Computed values

CF2 adsorbed on bare Re(0001), coverage 0.95 per nm², intact by r2SCAN+rVV10 (remark: at best metastable, as a reacted form is lower in r2SCAN+rVV10) => adsorption-induced deformation energy of the surface 0.26 eV, adsorbate contribution to the deformation energy 0.62 eV, interaction energy of adsorbate and substrate frozen in their adsorbed geometries -3.59 eV, nonlocal vdW term of the adsorption energy -0.26 eV, change in zero-point energy upon adsorption 0.03 eV, harmonic wavenumber of the highest-frequency adsorbate mode 1031 cm⁻¹